DFT results

At the DFT-r2SCAN level, FeVNb [Amm2] shows an elastic constant (C44) of 78.5 GPa, an elastic constant (C55) of 69.2 GPa and an elastic constant (C66) of 80.3 GPa.
According to r2SCAN+rVV10, PHS2 [Pna21] has a volume of 19.5 Å³ per atom.